Computed values

When the reactant complex of the gas-phase abstraction Ru(MeCp)2 + Cl → Ru(cyclo[C(CH2)CHCHCHCH])(MeCp) + HCl (S = 1/2) is calculated with ωB97X-D3(BJ), the C-H distance (bond that the reaction breaks) is 1.10 Å, the C-H Mayer bond order (bond that the reaction breaks) is 0.94, the Cl-H distance (bond that the reaction forms) is 2.76 Å and the Cl-H Mayer bond order (bond that the reaction forms) is 0.03.

When an N atom (bonded to 2 H and C, and to W of the surface) of intact adsorbed BuNH2 on bare W(110) (coverage 0.88 per nm²) is calculated with RPBE ΔSCF on r2SCAN+rVV10 geometries (remark: not checked against measurements), the core-level N 1s binding-energy shift (relative to N bonded to 2 H and C in gaseous BuNH2, after adding the adsorbate-free surface's work function) is -0.01 eV.

We ran r2SCAN+rVV10 on the reaction Si-O + H2 → Si-H + H-O of one molecule with one Si-O bond in amorphous-phase Zn₂SiO₄ (at one 1.68 Å bond picked as typical, with the attacked Si bonded to 4 O, and the leaving O to 1 Si and 3 Zn at angles of 87°, 108° and 108° to the bond, at the transition state) (remark: a learned potential made the glass; other bonds change too; reducing the cations instead may be far more favourable; the highest of 2 saddles) and found that its imaginary wavenumber with the rest of the glass held still is 108 cm-1, its distance from the attacked Si to the leaving O is 2.35 Å, its distance from the attacked Si to the molecule's attacking H is 1.60 Å, its distance from the molecule's attacking H to the transferred H is 2.29 Å and its distance from the leaving O to the transferred H is 0.97 Å.

When the Cu-F pair (Cu on Ru's site and F off-centre on a vacant Ru site) in hexagonal Ru (P6₃/mmc) (supercell of 96 sites, pair distance 2.19 Å, ideal sites 2.71 Å apart, 3 shared host neighbours, F with 3 neighbouring Ru) is calculated with DFT (r2SCAN), the change in the relaxation volume on pairing is -0.3 Å³, the largest displacement of a host atom is 0.09 Å, the Bader charge of Cu is 0.17 e, the shortest Cu-Ru distance is 2.59 Å, the displacement of Cu off the lattice site is 0.18 Å and the Bader charge of F is -0.72 e.

When Ba+Mo co-substituted HfO₂ with the tetragonal P42/nmc structure (cation-site fractions: 3.12% Ba, 3.12% Mo) (zero pressure, one Hf₃₀BaMoO₆₄ SQS) is calculated with hybrid DFT (HSE06) (remark: the same calculation in r2SCAN+rVV10 missed its lab check; the tetragonal cell is distorted, and is tetragonal only on average; linear only in small fields; functionals disagree widely), the mean static permittivity (at fixed strain) is 46.0, the lowest principal static permittivity (at fixed strain) is 20.2, the middle principal static permittivity (at fixed strain) is 55.5 and the highest principal static permittivity (at fixed strain) is 62.4.

When a C atom (bonded to 2 H, N and C; one of 4 alike) of intact adsorbed Zr(NEtMe)4 on clean Mo(110) (areal coverage of 0.65 per square nanometer) is calculated with r2SCAN+rVV10, the shortest bond length C-H is 1.09 Å, the longest bond length C-H is 1.13 Å, the bond length C-N is 1.47 Å, the bond length C-C is 1.53 Å and the height above the adsorbate-free surface's top heavy atom is 2.8 Å.

When the dissociation of adsorbed O₃ into adsorbed O₂ and O on the Rh(211) surface precovered with 1.7 MeCp ligands per nm² (simulation cell of 1.78 nm² in the surface plane) is calculated with optB88-vdW//rev-vdW-DF2 (remark: the same calculation in rev-vdW-DF2 missed its lab check on clean surfaces' barriers; an adsorbed state may be short-lived; it may split as it lands; the layer has a lower arrangement that the search missed; no saddle was found on the path), the energy of the proposed path's top above the adsorbed reactant is 0.07 eV.

When Mg-doped wurtzite ZnS with Mg on 4.17% of cation sites (0 GPa, Zn₄₆Mg₂S₄₈ quasirandom supercell, single configuration, one polar domain) is calculated with DFT-PBEsol (remark: not checked against measurements), the elastic constant C11 is 123 GPa, the elastic constant C12 is 59 GPa, the elastic constant C13 is 46 GPa, the elastic constant C33 is 146 GPa and the elastic constant C44 is 28 GPa.

When an N vacancy with added F near the interface of Si3N4 on the polar faces of GaN (5.1 Å into the amorphous Si3N4 from interface 1, the Ga face, (0001), of GaN against Si3N4) is calculated with hybrid DFT (HSE06) (remark: one site in one model; includes a wider rearrangement of the stack; the carrier is trapped on other atoms nearby; not checked against measurements), the binding energy (positive if bound) relative to a free F atom (charge +2 before and after) is 5.09 eV.

We ran PW6B95-D3(BJ)//ωB97X-D3(BJ) on the gas-phase protolysis TaH2Cp2(OH) + H2O → TaHCp2(OH)2 + H2 (remark: the same calculation in ωB97M-V missed its lab check on transition metals' reaction enthalpies) and found that its reaction enthalpy at 298 K is -51.0 kJ/mol.

When Rh_Ga in cubic ordered Ga₀.₈₇₅Al₀.₁₂₅As (F4̄3m) (chemically ordered alloy, 4a site, 4 As neighbors, mean bond length 2.46 Å) is calculated with DD-RSH-CAM (remark: a charge may not be stable), the zero phonon line (electron capture at charge 0) is 0.89 eV, the relaxation energy (electron capture at charge 0) is 0.14 eV, the mean phonon energy (electron capture at charge 0) is 24 meV, the lower bound on the Huang Rhys factor (electron capture at charge 0) is 6.0, the classical barrier to nonradiative capture (electron capture at charge 0) is 0.96 eV and the emission peak if radiative (electron capture at charge 0) is 0.75 eV.

When an ordered monolayer of the phosphonic acid C4H11O3P (R-PO(OH)2 → RPO3H* + H*, R = butyl, H* on a surface anion) on pristine (010) surface of β-Ga₂O₃ (coverage 2.91 molecules nm⁻², 2 per surface cell) is calculated with rev-vdW-DF2 (remark: this kind of calculation missed its lab check; protons moved, so the layer isn't quite the equation's product; includes a rearrangement of the surface), the monolayer thickness (from the uncoated surface's top atom to the molecules', not counting H) is 5.2 Å.

We ran r2SCAN+rVV10 on a Pca2_1 ZrO₂ (100) slab in vacuum (6 cation layers) (polar axis ∥ c, uncapped, 1×2 cell, Zr-site Mg doping in the first subsurface cation plane, 1 Mg and 1 O vacancy per 51 Å²) (remark: not checked against measurements) and found that its solution energy (taking up rock-salt MgO and giving off monoclinic ZrO2) is 0.996 eV per Mg and its change on doping in the vacuum-level step (face near the dopants minus far face) is 0.19 eV.

We ran r2SCAN (VASP) on interstitial Li at the antiphase boundary on (110) in cubic GaP (F4̄3m) (after an in-plane translation from the ideal structure, charge state +1, relative to its most stable bulk site) (remark: not checked against measurements) and found that its site energy (0.9 Å from the fault's middle, beside 5 Ga and 5 P) is 0.150 eV, its site energy (1.1 Å from the fault's middle, beside 3 P and 1 Ga) is 0.139 eV, its site energy (1.9 Å from the fault's middle, beside 3 P and 3 Ga) is 0.721 eV, its site energy (2.9 Å from the fault's middle, beside 4 Ga and 6 P) is 0.168 eV, its site energy (2.9 Å from the fault's middle, beside 4 P) is 0.116 eV and its site energy (4.8 Å from the fault's middle, beside 4 P) is -0.012 eV.

When the reaction of the OH⁻ anion with Si(OSiH₃)(OH)₂–OSiH₃ (model compound for SiO₂) that cleaves the Si–O linkage in water (no further explicit solvent waters, etchant at 1 M, associative pathway) is calculated with ωB97M-V/C-PCM//B3LYP-D4 (remark: this method missed its lab check; the change with temperature is unreliable; with so few waters the barrier may be far off), the log10 of the Eyring rate per bond in s⁻¹ (80 °C, 1 mol/L of etchant) is 5.3.

We ran HISS on oxygen interstitial in melt-quenched amorphous InGaZnO₄ (270 K/ps) (at a site where it rests at charge 0 as a peroxide ion, with O bonded to In at 2.15 Å, In at 2.21 Å, Zn at 2.36 Å, and O bonded to Zn at 1.99 Å, Zn at 2.12 Å, Fermi level at the conduction band minimum, against ½O2) (remark: a learned potential made the glass; not checked against measurements, and a related check on crystals missed; one site in one model) and found that its formation energy (charge 0) is 0.76 eV and its formation energy (charge -2) is -1.76 eV.

We ran DD-PBE0 on HSE06 geometries on W on Hf's site next to a vacancy of Hf in HfZrO4 (Pc) (polar orthorhombic phase, Hf and Zr in alternate (001) planes, charge -1, spin 1/2, about C1 symmetry, nucleus: Zr with 7 O at 2.03 to 2.30 Å, 4.17 Å from the atom with the most spin) (remark: this charge is never the stable one; the isotropic part is numerically unsure by about 3 MHz; the isotropic part lacks core polarization) and found that its isotropic ⁹¹Zr hyperfine coupling a is -15.6 MHz.

When an O atom (bonded to 2 Ga and 1 Zn at 1.85 to 1.91 Å) in amorphous In-Ga-Zn oxide (In:Ga:Zn = 1:2:1) (defect-free, quenched sample 6) is calculated with LAK on r2SCAN geometries (remark: such values missed their lab check; a learned potential made the glass), the quadrupole coupling C_Q of ¹⁷O is 4.49 MHz.

When V_O near the interface of orthorhombic Hf₀.₅Zr₀.₅O₂ with its (100) face on amorphous Al₂O₃ (a-Al₂O₃ side, 2.3 Å from interface 1, site with 3 Al nearest neighbors) is calculated with hybrid DFT (HSE06) (remark: one site in one model; a metastable level; this method missed its lab check; includes rebonding), the vertical level above valence band of orthorhombic Hf0.5Zr0.5O2 (charge +1 to 0) is 5.28 eV, the relaxation energy after the vertical transition (charge +1 to 0) is 1.70 eV, the vertical level above valence band of orthorhombic Hf0.5Zr0.5O2 (charge 0 to +1) is 1.31 eV, the relaxation energy after the vertical transition (charge 0 to +1) is 2.27 eV and the mass-weighted displacement ΔQ between the charge states (+1/0) is 7.2 amu^½ Å.

When the (F_N–B_Ga) defect complex in wurtzite GaN (charge +1, spin 1/2, about C1 symmetry, nucleus: B with 3 N at 1.53 Å, part of the defect, 3.71 Å from the atom with the most spin) is calculated with PBEsol on HSE06 geometries (remark: this charge is never the stable one), the isotropic ¹¹B hyperfine coupling a is -0.38 MHz, the axial ¹¹B hyperfine coupling b (A∥ = a + 2b) is 0.56 MHz, the quadrupole coupling eQVzz/h of ¹¹B is 3.39 MHz and the net spin on the atom (in its Voronoi cell) is 0.006 electrons.

When gaseous SiCl2BrI (name: bromodichloroiodosilane) is calculated with G0W0@ωB97X-D3(BJ)//ωB97X-D3(BJ) (remark: not checked against measurements), the binding energy of occupied level 11 (counted from the highest, with levels of like energy grouped) is 21.9 eV, the binding energy of occupied level 12 (counted from the highest, with levels of like energy grouped) is 24.8 eV, the binding energy of occupied level 13 (counted from the highest, with levels of like energy grouped) is 25.7 eV and the binding energy of occupied level 14 (counted from the highest, with levels of like energy grouped) is 26.6 eV.

When the reaction Si-H* + Co(iPr-amd)2 → Si-Co(iPr-amd)* + HiPr-amd (ligand exchange on a hydrogen-ended surface; iPr-amd = N,N'-diisopropylacetamidinato) on Si(100)-(2×1):H, one H per surface dimer atom (1.18 nm² slab cell) is calculated with r2SCAN+rVV10, the length of the new Co-Si bond in the product is 2.33 Å.

We ran DFT (r2SCAN) on a vacancy of O in cubic Sc2O3 (Ia-3) (net spin 0 μB at charge +2 and 1 μB at charge +1) (remark: such energies were too low in their lab check) and found that its vertical emission energy if radiative (electron capture at charge +2) is 0.73 eV, its vertical photoionization energy (electron release from charge +1) is 2.84 eV, its vertical emission energy if radiative (hole capture at charge +1) is 1.60 eV and its vertical photoionization energy (hole release from charge +2) is 3.70 eV.

When the aqueous reaction Si(OH)₃-CH₃ + H2O (Si–C cleavage, low-k organosilicate cluster model) (direct pathway with no adduct intermediate, in pure water, 2 extra water molecules treated explicitly) is calculated with r2SCAN-D4/SMD//B3LYP-D4 (remark: this method missed its lab check; the change with temperature is unreliable), the log10 of the Eyring rate per bond in s⁻¹ (80 °C, in pure water) is -17.2 and the log10 of the Eyring rate per bond in s⁻¹ (160 °C, in pure water) is -13.5.

We ran RPBE//rev-vdW-DF2 on H adatom on the Al-terminated (101̄1) surface of Ni₂Al₃ (remark: the same calculation in rev-vdW-DF2 missed its lab check) and found that its formation energy (against H2(g)) is -0.36 eV.

We ran rev-vdW-DF2 on the reaction H2* → 2 H* on Al-terminated RuAl(100) precovered with 7.4 CH3 per nm² (simulation cell of 1.07 nm² in the surface plane) and found that its H-H distance in the transition state (breaking bond) is 1.05 Å, its magnitude of the transition state's imaginary frequency (rigid slab) is 1201 cm-1, its net Bader charge on the adsorbate in the transition state is -0.51 e and its zero-point correction to the forward barrier is 0.02 eV.

We ran LAK on r2SCAN geometries on an O atom (neighbours Ga at 1.87 Å (which has 3 O), In at 2.14 Å (5 O), In at 2.25 Å (5 O), In at 2.33 Å (6 O); 2.59 Å from the defect) at an O vacancy (charge +1; the missing O was bonded to 2 In and 1 Ga; nearest metals Ga at 1.8 Å, In at 2.1 Å, In at 2.3 Å, In at 3.2 Å and Ga at 3.3 Å) in In-Ga-O in the amorphous phase (In:Ga at. ratio 2:1) (remark: not checked against measurements; a learned potential made the glass; the structure isn't a minimum in HSE06; it may ionize in a larger cell; this form is never the stable one in HSE06) and found that its isotropic ¹⁷O hyperfine coupling is -68.4 MHz, its principal ¹⁷O hyperfine value (smallest in size) is -58.4 MHz, its principal ¹⁷O hyperfine value (middle in size) is -58.7 MHz and its principal ¹⁷O hyperfine value (largest in size) is -88.1 MHz.

When Zr_Y in bixbyite Y₂O₃ (Y site type: 6 × O at mean 2.28 Å, spin polarization 0 μB at q = +1 and 1 μB at q = 0, metastable minimum used for q = +1) is calculated with HISS (remark: from an extrapolated curve; such values missed their lab check), the relaxation energy (charge 0, from the geometry of charge +1) is 1.15 eV and the Huang Rhys factor (charge 0, from the geometry of charge +1) is 22.

We ran RPBE//rev-vdW-DF2 on AlCpCl2 adsorbed on Al/Cu-terminated η2-CuAl(001) (axes b < c < a) (remark: the same calculation in rev-vdW-DF2 missed its lab check on binding energies) and found that its harmonic free energy of adsorption at 10 Pa (200 °C) is 0.36 eV, its harmonic free energy of adsorption at 10 Pa (300 °C) is 0.63 eV and its harmonic free energy of adsorption at 10 Pa (400 °C) is 0.90 eV.

When Y_Zr in zircon (ZrSiO₄) (overall spin moment 2 μB when the defect charge is +1, 1 μB when it is 0) is calculated with hybrid DFT (HSE06) (remark: from an extrapolated curve; such values missed their lab check), the relaxation energy (charge +1, from the geometry of charge 0) is 0.82 eV and the Huang Rhys factor (charge +1, from the geometry of charge 0) is 19.

When an O atom (neighbours Ga at 1.82 Å (which has 4 O), Ga at 1.86 Å (3 O), Zn at 1.95 Å (3 O); 2.93 Å from the defect) at an O vacancy (charge 0; the missing O was bonded to 3 Ga; nearest metals Ga at 1.4 Å, Ga at 1.6 Å, Ga at 2.6 Å, Ga at 3.3 Å and Ga at 3.3 Å) in Ga-Zn-O in the amorphous phase (Ga:Zn at. ratio 5:1) is calculated with LAK on r2SCAN geometries (remark: such values missed their lab check; a learned potential made the glass; includes a lasting rearrangement of the glass), the quadrupole coupling C_Q of ¹⁷O is 5.36 MHz and the field-gradient asymmetry η is 0.40.

When a Zn atom (bonded to 4 O; 3.81 Å from the defect) at interstitial H (charge -1; as a hydroxyl; nearest metals Zn at 2.6 Å, In at 2.6 Å, In at 2.9 Å, In at 2.9 Å and In at 3.0 Å) in amorphous In-Ga-Zn-O (In:Ga:Zn = 2:1:2) is calculated with HSE06 on r2SCAN geometries (remark: such values missed their lab check; a learned potential made the glass; it may ionize in a larger cell; metals trap two of the electrons, and in HSE06 such forms are almost never as stable as charge +1), the quadrupole coupling C_Q of ⁶⁷Zn is -24.4 MHz.